Within r²SCAN, oxygen interstitial near the heterointerface of an amorphous Al2O3 film on amorphous InGaZn4O7 (z = 0.1 Å into a-Al2O3 (z = 0 at interface 1), nearest bonded atoms 2 O at q = +2, 2 Al and 3 Zn at q = -2) (remark: one site in one model; one charge is only metastable; the glass itself may hold the carrier; not converged with the cell's size; the same calculation in HSE06 missed its lab check) is found to have a transition level above valence band of amorphous InGaZn4O7 (+2/0) of -0.21 eV.